Simulation summary

Q: What does rev-vdW-DF2 give for the decomposition of adsorbed SiI$_{3}$N(C(CH$_{3}$)(NCH(CH$_{3}$)$_{2}$))(CH(CH$_{3}$)$_{2}$) to adsorbed SiI$_{2}$N(C(CH$_{3}$)(NCH(CH$_{3}$)$_{2}$))(CH(CH$_{3}$)$_{2}$) and an adsorbed iodine atom on the silicon-terminated (111) surface of NiSi$_{2}$ (remark: the barrier may be too low, as DFT didn't follow the whole path)?
A: The r(Si···I) of the scissile bond in the transition structure is 2.82 angstrom, the TS imaginary mode frequency with a frozen slab (absolute value) is 52 cm⁻¹, the total net Bader charge of the adsorbed species in the TS geometry is -0.30 e and the E$_{ZPE}$(TS) − E$_{ZPE}$(IS) is -0.04 eV.

Q: What does RPBE-D3//r2SCAN+rVV10 give for TiF4 adsorbed on a free monolayer of MoS2 (coverage 0.72 per nm², intact) (remark: not checked against measurements)?
A: The adsorption energy (negative if bound) is -0.28 eV.

Q: What does r2SCAN on HSE06 geometries give for Al on N's site in wurtzite AlN [P63mc] (charge -1, spin 1/2, about Cs symmetry)?
A: The net spin magnetization summed over all Al sites is 0.73 electrons and the net spin magnetization summed over all N sites is 0.27 electrons.

Task: estimate the a collision-limit estimate on r2SCAN-D4//PBE0-D3(BJ) result for the gas-phase reaction [LiCl]2 → 2 LiCl (remark: not checked against measurements).
Answer: log10 of the upper limit to the high-pressure-limit rate constant (s⁻¹) at 200 °C -6.5, log10 of the upper limit to the high-pressure-limit rate constant (s⁻¹) at 300 °C -2.5 and log10 of the upper limit to the high-pressure-limit rate constant (s⁻¹) at 400 °C 0.3

Task: estimate the HSE06 on r2SCAN geometries result for glide on (111) with slip vector 1/6[11-2] in gallium(III) antimonide [F-43m, No. 216] (glide set, ε$_{⊥}$ = −3% (tension positive), work against the corresponding fixed normal stress included) (remark: not checked against measurements; the cell has little or no gap).
Answer: γ$_{usf}$ with in-plane atomic positions held fixed and relaxation along the plane normal 1257 mJ/m² and generalized stacking fault energy (GSFE) at the end of the slip path, relaxed only normal to the fault plane 57.2 mJ/m²

Task: estimate the RPBE on rescaled PBEsol geometries result for the step along [1-10] on the (110) surface of NiAl [Pm-3m] (unreconstructed, one layer high) (remark: the same calculation in r2SCAN+rVV10 missed its lab check).
Answer: step energy ratio β/β_[001] (per unit length) 1.08 and isolated-step energy per unit length (extrapolated from terrace widths of 5.7 to 14.3 Å) 111.9 meV/Å

Task: estimate the CCSD(T)//PBE0-D3(BJ) result for the gas-phase reaction SiH2I2 + NH3 → SiHI2(NH2) + H2 (remark: not checked against measurements; the barrier from the reactants' complex may be much higher).
Answer: one-step barrier height in enthalpy at 298 K with respect to the free reactants 151.9 kJ/mol

Q: What does DFT (LDA) give for rutile-type TiO$_{2}$ ((110) film clamped to the lattice of IrO2, space group Cmm2, the ideal rutile cell's axes a ≤ b, single domain at 0 K and fixed strain) (remark: the same calculation in r2SCAN+rVV10 missed its lab check; the cell is polar, so this may be a frozen ferroelectric's response; undoped rutile TiO2 comes out much too soft)?
A: The out-of-plane dielectric constant between fields of ±1 MV/cm is 85.4, the P$_{ind}$ normal to the film (E = 1 MV/cm) is 7.47 μC/cm² and the capacitive energy density at 1 MV/cm (E ⊥ film plane) is 3.70 J/cm³.

Q: What does ωB97M-V//PBE0-D3(BJ) give for the gas-phase reaction VO(NMe2)3 → V(O)H(NMe2)2 + MeN=CH2 (remark: not checked against measurements)?
A: The heat of reaction at 298 K (ΔH, negative if exothermic) is 163.6 kJ/mol, the Gibbs energy change on reaction at 298 K and 1 bar is 111 kJ/mol, the Gibbs energy change on reaction at 500 K and 1 bar is 73 kJ/mol and the Gibbs energy change on reaction at 700 K and 1 bar is 36 kJ/mol.

Q: What does r2SCAN-D4/SMD//B3LYP-D4 with no outer waters give for the aqueous conversion of [ScCl(H2O)7]²⁺ (square antiprismatic, singlet) to [ScCl(H2O)5]²⁺ (octahedral, singlet) (balanced with H2O(l)) (remark: not checked against measurements)?
A: The standard free energy change ΔG° at 25 °C is -15.1 kJ/mol.

Task: estimate the r2SCAN-D4/SMD//B3LYP-D4 result for the aqueous cleavage of the Si-N bond of Si(NH2)2(OH)-NH2 (a cluster model of silicon nitride) by acid hydrolysis with H3O⁺ (3 further explicit waters, etchant at 1 mol/L, associative path) (remark: this method missed its lab check; ωB97M-V's Si-N barriers are far below those from measured etch rates).
Answer: free energy of activation ΔG$_{act}$ (25 °C, max. rise from reactants or any prior minimum) 34.2 kJ/mol and log10 of the pseudo-first-order Eyring rate constant per bond in s⁻¹ at 25 °C and 1 mol/L etchant 6.8

Q: What does transition-state theory on optB88-vdW//r2SCAN+rVV10 give for the reaction O-[C3H9Si]* + HfCp2Me2 → O-Hf(C5H5)2Me* + [C3H9Si]Me (HfCp2Me2 = bis(cyclopentadienyl)dimethylhafnium) at a full inhibitor layer of (dimethylamino)trimethylsilane (bound by SiMe3(NMe2) + H* → SiC3H9* + C2H7N; 2.5 per nm²) on amorphous HfO$_{2}$ with 6.7 OH/nm² (1.19 nm² surface unit cell, gas-phase pressure of 10 Pa) (remark: not checked against measurements; from a constrained structure, not a true saddle; one patch of a glass that a learned potential made; with estimated vibrations)?
A: The lg(k/s⁻¹) for the reaction starting from the adsorbed state, 250 °C is -24.7.